Computed values

r2SCAN+SOC gives a (100) slab of tetragonal TaWMo [I4mm] (12.7 Å film) a specific surface energy of 3.90 J m⁻².
AM05 gives a (100) slab of triclinic ScSeS [P-1] (11.2 Å film) a calculated VBM–CBM gap of 0.81 eV.